the (100) CrCuSr<sub>2</sub>O<sub>3</sub>S surface in P4/nmm (7.7 Å thick film) was studied in PBEsol+DMFT, where its computed band gap E<sub>g</sub> equals 1.23 eV.
Within HISS, Ni<sub>6</sub>PtMo in Fmmm is found to have a computed band gap E<sub>g</sub> of 0.00 eV.
Within HISS, W<sub>4</sub>Nb in I4/m is found to have a computed band gap E<sub>g</sub> of 0.00 eV.
Mn3Si4 in I4/mmm was studied in HSEsol, where its computed band gap E<sub>g</sub> equals 0.00 eV.